MgAl2H8 in P-3m1, sheet, 3 layers; PBE+D3(BJ); ionization energy: 7.74 eV
WSeTe in Pnnm, nanosheet, 1L nanosheet; HSE06@PBE; ionization energy: 4.94 eV